{"compound": "orthorhombic BTe", "space_group": "Fmm2, No. 42", "method": "r2SCAN+rVV10", "median energy of the optical transitions [eV]": 5.060}
{"compound": "HfTiGe2O8", "space_group": "I-4", "system": "+1.6% biaxial strain in the (001) plane", "method": "PBEsol", "median energy of the optical transitions [eV]": 6.909, "energy relative to the unstrained cell [meV/atom]": 7.273, "mean in-plane stress, positive in tension [GPa]": 7.630}
{"compound": "RbMgBiCl6", "space_group": "P312", "system": "at 3 GPa", "method": "HSE06+BSE", "median energy of the optical transitions [eV]": 7.752}
{"compound": "Pb4CdTe5", "space_group": "I4/mmm", "method": "TM", "median energy of the optical transitions [eV]": 2.110}
{"compound": "Ca2AlTaO6", "space_group": "Fm-3m", "system": "on the lattice of Sr2AlTaO6", "method": "HLE17", "median energy of the optical transitions [eV]": 7.809}
{"compound": "orthorhombic HfO3", "space_group": "Cmcm, No. 63", "system": "biaxial ε_∥ = -0.5%, (010) plane", "method": "r2SCAN+D3(BJ)", "median energy of the optical transitions [eV]": 10.12, "energy relative to the unstrained cell [meV/atom]": 0.768, "mean in-plane stress, positive in tension [GPa]": -1.810}
{"compound": "monoclinic HgK2SSe3Si", "space_group": "Cm, No. 8", "method": "r2SCANh", "median energy of the optical transitions [eV]": 6.266}
{"compound": "cubic CaO6Pb2Ti", "space_group": "F-43m, No. 216", "system": "using the CaZrPb2O6 cell parameters", "method": "PBEsol", "median energy of the optical transitions [eV]": 4.684}
{"compound": "monoclinic Br7STa3", "space_group": "Cm, No. 8", "method": "r2SCAN+D3(BJ)", "median energy of the optical transitions [eV]": 5.344}
{"compound": "tetragonal CrO8SiY2", "space_group": "I-4, No. 82", "method": "mBJ", "median energy of the optical transitions [eV]": 5.764}
{"compound": "PbFCl-type BiBrO", "system": "biaxial ε_∥ = -3%, (001) plane", "method": "LDA", "median energy of the optical transitions [eV]": 5.458, "hole mass (harmonic mean over directions) [m_e]": 1.198}
{"compound": "Zn2MgWO6", "space_group": "P21/c", "method": "HSE06", "median energy of the optical transitions [eV]": 8.258}
{"compound": "tetragonal HNaSe", "space_group": "P4/nmm, No. 129", "system": "using the NaHS cell parameters", "method": "HSE06+D3", "median energy of the optical transitions [eV]": 7.856}
{"compound": "orthorhombic AlBCu2S4", "space_group": "Aem2, No. 39", "method": "PBEsol", "median energy of the optical transitions [eV]": 5.025, "energy relative to the I-4 order [meV/atom]": 42.76}
{"compound": "alpha-PbO2-type SnO2", "space_group": "Pbcn", "system": "+2.4% uniaxial strain along [001]", "method": "LAK", "median energy of the optical transitions [eV]": 9.990}
{"compound": "monoclinic O5Ta2", "space_group": "C2/m, No. 12", "system": "external pressure of 12 GPa", "method": "TPSS", "median energy of the optical transitions [eV]": 6.785}